Crystal & System & Theory & Remark & Core-level Cr 2p3/2 binding-energy shift (relative to Cr bonded to 6 C in gaseous Cr(CO)6, after adding the adsorbate-free surface's work function) [eV] \\
\hline
bare Ru(0001) & Cr atom (bonded to 6 C, and to 3 Ru of the surface) of intact adsorbed Cr(CO)6, coverage 0.99 per nm² & RPBE ΔSCF on r2SCAN+rVV10 geometries & not checked against measurements; at best metastable, as a reacted form is lower; less sure for a transition metal in a compound & -2.35 \\